{"compound": "monoclinic NpNa2N3", "space_group": "No. 12", "method": "r²SCAN", "energy above hull [meV/atom]": 50}
{"compound": "monoclinic Sn3In6Ag", "space_group": "No. 11", "method": "r²SCAN", "energy above hull [meV/atom]": 78}
{"compound": "cubic BiBa8P4", "space_group": "No. 216", "method": "r2SCAN+rVV10", "energy above hull [meV/atom]": 135, "cohesive energy [eV/atom]": 3.75, "density [g/cm³]": 3.81, "formation energy with spin-orbit coupling [eV/atom]": -1.094}
{"compound": "YIn7", "space_group": "Fm-3m", "method": "r²SCAN", "energy above hull [meV/atom]": 52}
{"compound": "ScCo5", "space_group": "P6/mmm", "method": "r²SCAN", "energy above hull [meV/atom]": 41, "states at Fermi level [per eV per atom]": 0.78, "unenhanced Sommerfeld coefficient [mJ/(mol K²)]": 11.04}
{"compound": "NiAuI4", "space_group": "C2/m", "method": "r2SCAN+U+rVV10", "energy above hull [meV/atom]": 67, "states at Fermi level [per eV per atom]": 0.22, "unenhanced Sommerfeld coefficient [mJ/(mol K²)]": 3.06, "density [g/cm³]": 6.59, "formation energy with spin-orbit coupling [eV/atom]": -0.080}
{"compound": "LiPuOTe", "space_group": "P4/nmm", "method": "r²SCAN", "energy above hull [meV/atom]": 31}
{"compound": "CrNi3Rh2", "space_group": "C2/m", "method": "r²SCAN", "energy above hull [meV/atom]": 106, "cohesive energy [eV/atom]": 4.69, "states at Fermi level [per eV per atom]": 1.23, "unenhanced Sommerfeld coefficient [mJ/(mol K²)]": 17.34, "density [g/cm³]": 9.88}
{"compound": "monoclinic NpCu2I6", "space_group": "No. 12", "method": "r2SCAN+rVV10", "energy above hull [meV/atom]": 64}
{"compound": "LuTiO3", "space_group": "Cc", "method": "r2SCAN+U", "energy above hull [meV/atom]": 21}
{"compound": "TiMnCo", "space_group": "Imma", "method": "r²SCAN", "energy above hull [meV/atom]": 53}
{"compound": "tetragonal Ba5Ge2Bi", "space_group": "No. 140", "method": "r²SCAN", "energy above hull [meV/atom]": 5, "cohesive energy [eV/atom]": 3.36, "density [g/cm³]": 5.37, "formation energy with spin-orbit coupling [eV/atom]": -0.825}
{"compound": "Nb3Mn8Zn", "space_group": "Cm", "method": "r²SCAN", "energy above hull [meV/atom]": 64}